According to MACE-MPA-0 (machine-learned potential), As1 Ba1 Pt2 Sb1 (P2$_{1}$/m) has a volume per atom of 23.4 Å3/atom.
At the BEEF-vdW level, a (11-20)-oriented film of Sn1 Yb1 Zn1 (~9 Å thick, outermost Sn replaced by Pb) shows a DOS near E$_{F}$ (about ±0.2 eV) of 0.403 states/eV per atom.
At the WC level, a neutral N$_\text{i}$ center in C2 In3 La9 (P-3m1) (calculated in a cell of 28 atoms) shows a DOS near E$_{F}$ (about ±0.4 eV) of 0.759 states/eV per atom.
According to DFT (LDA), the (110) surface of Ba3Ga4Si2 (C2/m) (16.2 Å film) (remark: doubtful: it includes the strain energy of another functional's geometry) has an E$_{surf}$ of 0.93 J/m2.